Simulation summary

## Mg2Pd in Fd-3m, r2SCAN structure
PBEsol results
ballistic conductance per area (across the (001) plane): 0.464 ×10¹⁵ S/m²
ballistic conductance per area (across the (110) plane): 0.468 ×10¹⁵ S/m²
ballistic conductance per area (across the (111) plane): 0.459 ×10¹⁵ S/m²

## quartz (silicon dioxide) in P3_221, complex of a Hf substitutional on Si and a S substitutional on O (Hf_Si–S_O), charge +3, spin 1/2, about C1 symmetry, nucleus: O with 1 S at 1.58 Å and 1 Si at 1.74 Å, 1.58 Å from the atom with the most spin
HSE06 results
principal ¹⁷O hyperfine value (smallest in size): 9.70 MHz
principal ¹⁷O hyperfine value (middle in size): 10.5 MHz
principal ¹⁷O hyperfine value (largest in size): -82.7 MHz
core-polarization part of the isotropic ¹⁷O hyperfine coupling: 25.5 MHz

## baddeleyite-type hafnia, complex of a La substitutional on Hf and a Ta substitutional on Hf (La_Hf–Ta_Hf), charge -1, spin 1/2, about C1 symmetry, nucleus: Ta with 7 O at 1.98 to 2.25 Å, part of the defect and with the most spin
PBEsol on HSE06 geometries results
net spin on the atom (in its Voronoi cell): 0.540 electrons

## GeS2 (amorphous), reaction Ge-S + HBr → Ge-Br + H-S of one molecule with one Ge-S bond, for one 2.14 Å Ge–S bond selected for low product energy, attacked Ge coordinated by 3 S, leaving S by 2 Ge, Ge–S–Ge angle 104°
rev-vdW-DF2 on r²SCAN+rVV10 geometries results
remark: the same calculation in r2SCAN+rVV10 missed its lab check on reaction energies; a learned potential made the glass; the molecule splits at another bond first; the attacked bond doesn't fully break
reaction energy (from the free gas and the empty glass, negative if favourable): -1.02 eV

## B4 zinc(II) oxide, diffusion of interstitial Pd, path: the lowest for long-range travel within one plane, charge +1
HSE06 results
remark: a rival form or path lies close; the supercell may bias an open shell's anisotropy; not checked against measurements
lowest principal value of the saddle's elastic dipole less the ground state's orientation average (positive if it expands the crystal): -3.3 eV
middle principal value of the saddle's elastic dipole less the ground state's orientation average (positive if it expands the crystal): -1.3 eV
highest principal value of the saddle's elastic dipole less the ground state's orientation average (positive if it expands the crystal): 5.8 eV

## wet-etch step in which HF in water breaks the Si–Si bond of the SiH3-SiH3 model of silicon, 4 extra explicit H2O, [etchant] = 1 M, associative pathway
LC-ωPBE-D3(BJ)/SMD//B3LYP-D4 results
remark: this method missed its lab check; a structure keeps a stray imaginary mode
Gibbs energy of the second transition state relative to the separated reactants (Si-Si breaks and H transfer, 25 °C): 113.3 kJ/mol

## adsorbate-free NiAl(110), ordered monolayer of the thiol C12H23F3S (R-SH → RS* + ½ H2, R = 12,12,12-trifluorododecyl), grafting density 3.46 molecules/nm², 2 per simulation cell
BEEF-vdW on rev-vdW-DF2 geometries results
remark: this kind of calculation missed its lab check; such changes were mostly too negative
change in work function on coating: 0.44 eV

## CH2 adsorbed on the Rh(211) surface precovered with 7.5 × 10^14 CH3/cm², periodic surface cell of 1.07 square nanometres
RPBE//rev-vdW-DF2 results
remark: the same calculation in rev-vdW-DF2 missed its lab check on clean surfaces; an adsorbed state may be short-lived
formation energy (against CH4(g) and H2(g)): 1.96 eV
change in adsorption energy from the clean surface (positive if weaker): 1.07 eV

## TiN(111) terminated by a full O layer in the next N positions, with H bound to one O in three, band of the bend of OH bonded to three Ti (the lower in wavenumber of 2 such; 5 modes per cell), slab model with a cell area of 0.9 nm²
PBEsol results
remark: such values missed their lab check in r2SCAN+rVV10; an idealized termination
harmonic wavenumber (intensity-weighted mean): 604 cm-1

## amorphous In-Ga oxide (In:Ga = 1:5), O atom (neighbours Ga at 1.90 Å (which has 4 O), Ga at 1.93 Å (4 O), Ga at 1.98 Å (4 O); 3.88 Å from the defect) at an O vacancy (charge +2; the missing O was bonded to 3 Ga; nearest metals Ga at 2.0 Å, Ga at 2.1 Å, Ga at 2.5 Å, In at 3.0 Å and Ga at 3.3 Å), 1 eV broadening, energy scale calibrated to ZnO's measured peak
LAK with a full core hole on r²SCAN geometries results
remark: such values missed their lab check; a learned potential made the glass
onset of the O K-edge absorption (where the cross-section reaches 0.25 Mb): 532.90 eV
centroid of the O K-edge absorption (over 528 to 548 eV): 538.54 eV
peak energy of the O K-edge absorption (1st of 2 peaks): 534.4 eV
peak energy of the O K-edge absorption (2nd of 2 peaks): 538.8 eV

## (10-10) LaCl3, reaction La(CF3COO)2* + Cl* → La vacancy + LaCl(CF3COO)2(g) at a top La atom (originally bonded to 8 Cl), in-plane supercell area: 1.96 nm2
rev-vdW-DF2//r²SCAN+rVV10 results
remark: not checked against measurements
desorption energy of the etch product: 4.57 eV

## one additional La atom in an amorphous SiOₓ network with x = 1.75, averaged over the lowest-energy site in each cell
HSE06 on r²SCAN geometries results
remark: not checked against measurements; the glass is a bond-switching model
transition level above valence band (+3/+1): 1.54 eV
transition level above valence band (+1/0): 4.29 eV

## (0001)-oriented α-Al2O3 with its surface hydroxylated to 15.3 bridging OH per nm², C atom (in a molecule with no bond to the surface; bonded to 3 H and C; one of 2 alike) of intact adsorbed iPrOH, surface coverage 0.73 nm⁻²
r²SCAN ΔSCF on r²SCAN+rVV10 geometries results
remark: not checked against measurements
core-level C 1s binding-energy shift (relative to C bonded to 3 H and C in gaseous iPrOH, a mean over 2 such atoms): -1.04 eV
initial-state part of the C 1s shift (relative to C bonded to 3 H and C in gaseous iPrOH, a mean over 2 such atoms): -0.11 eV
final-state (screening) part of the C 1s shift (relative to C bonded to 3 H and C in gaseous iPrOH, a mean over 2 such atoms): -0.93 eV

## SiO2/4H-SiC structure with polar interfaces, C atom (bonded to 1 C at 1.66 Å and 3 Si at 1.91 to 1.94 Å; bonded to the added C; 6.4 Å into the 4H-SiC from the interface at the Si face (0001) of 4H-SiC) at C on Si's site (charge 0; 5.8 Å into the 4H-SiC from the interface at the Si face (0001) of 4H-SiC) in a stack
HSE06 ΔSCF results
remark: atoms' shifts narrowly missed their lab check; one small model of the interface
core-level C 1s binding-energy shift (relative to the mean line inside the 4H-SiC without the defect): 0.63 eV

## bixbyite In2O3 in Ia-3, Al on In's site next to Ga on In's site, charge +1, spin 1/2, on the In site with 6 O at a mean 2.18 Å and the In site with 6 O at a mean 2.19 Å, about C1 symmetry, nucleus: O with 1 Al at 1.96 Å and 2 In at 2.22 to 2.35 Å, with the most spin
HSE06 results
net p spin on the atom (in its PAW sphere): 0.657 electrons

## titanium in P6_3/mmc, isolated 0.51 nm thick (10-10) slab, 4-atomic-layer slab, Ti-terminated on both sides with an unrelaxed first interlayer spacing of 0.85 Å
r²SCAN results
remark: this method missed its lab check on elements' work functions; magnetic here, unlike the bulk, perhaps spuriously
work function: 3.97 eV

## a-InGaZnO4 model prepared by cooling at 3 K/ps, O atom (bonded to 3 In and 1 Ga; to 2 In and 1 Ga without the defect; 2.48 Å from the defect) at an O vacancy with one H 2.2 Å away (charge -1; as H on metal; the missing O was bonded to 2 Ga and 1 Zn; the metals nearest to the vacant site are Ga at 1.6 Å, Ga at 1.6 Å, Zn at 2.1 Å, Ga at 3.2 Å and Zn at 3.4 Å)
r²SCAN results
remark: such values missed their lab check; a learned potential made the glass; metals trap two of the electrons, and in HSE06 such forms are almost never as stable as charge +1
quadrupole coupling C_Q of ¹⁷O: 3.96 MHz
field-gradient asymmetry η: 0.60

## otherwise adsorbate-free Si0.5Ge0.5(001) 2×1 surface, epitaxially strained to Si (−2.0%), reaction OH* → O* + H* (decomposition of an adsorbed fragment; the group's H moves to a surface Si atom that is two bonds from its site, and its O atom bonds to a surface Ge atom that is bonded to its site) at the two atoms of one dimer (Si-OH and Si-H), 2.36 nm² simulation cell
r²SCAN+rVV10 results
remark: this method missed its lab check on barriers; one random arrangement of the alloy
activation barrier: 1.56 eV
reverse barrier: 1.19 eV

## the reaction 4 TiCpCl3(g) + SiHCl3(g) + H2(g) → TiSi(s) + 3 TiCl4(g) + 10 C2H2(g) + 3 HCl(g)
CCSD(T) with measured sublimation enthalpies and rev-vdW-DF2's formation energy of the solid results
reaction enthalpy at 298 K: 24.50 eV

## a-Ga-Zn-O (cation ratio Ga:Zn = 1:5), O atom (bonded to 1 Ga and 2 Zn; 3.68 Å from the defect) at an O vacancy (charge +2; the missing O was bonded to 1 Ga and 3 Zn; nearest metals Zn at 2.0 Å, Zn at 2.4 Å, Zn at 2.6 Å, Ga at 2.6 Å and Zn at 3.0 Å)
r²SCAN results
remark: such values missed their lab check; a learned potential made the glass
quadrupole coupling C_Q of ¹⁷O: 3.34 MHz
field-gradient asymmetry η: 0.58

## Co 2-atom cluster on dimerized Ge(100)-(2×1) carrying a single H on every dimer atom, energetically lowest form found, including reactive binding to the surface
HSE06+D3(BJ)//r²SCAN+rVV10 results
remark: the same calculation in r2SCAN+rVV10 missed its lab check; an atom lies within the surface; includes the cost of raising sunken adatoms to the surface; it reacts with the surface, and a lower structure may well be missing
binding energy per atom against isolated adatoms (positive if bound): 0.55 eV

## amorphous phase of In-Ga-Zn-O with 4:1:1 cation stoichiometry, Ga atom (bonded to 4 O; 2.97 Å from the defect) at interstitial H (charge -1; as H on metal; nearest metals In at 1.8 Å, Zn at 2.0 Å, In at 2.6 Å, Ga at 3.0 Å and Ga at 3.2 Å)
r²SCAN results
remark: such values missed their lab check; a learned potential made the glass; usually not the lowest form at this charge
quadrupole coupling C_Q of ⁷¹Ga: 13.8 MHz
field-gradient asymmetry η: 0.48

## HfSiO4 in I41/amd, Sc on Hf's site, net spin 1 μB at charge 0 and 0 μB at charge -1
HISS results
remark: the same atoms are lower as another defect; such values missed their lab check
effective phonon energy (charge 0, along the 0/-1 configuration coordinate): 33 meV
relaxation energy (charge -1, from the geometry of charge 0): 1.67 eV
Huang Rhys factor (charge -1, from the geometry of charge 0): 40
effective phonon energy (charge -1, along the 0/-1 configuration coordinate): 37 meV
emission width at 0 K (electron capture at charge 0): 0.65 eV

## WCl2F4 + HCl → WCl3F3 + HF (gas-phase protonolysis)
ωB97X-D3(BJ) results
activation entropy at 298 K and 1 bar (from separated reactants, singlet path): -143.1 J/(mol K)
zero-point contribution to the activation enthalpy (from separated reactants, singlet path): 2.1 kJ/mol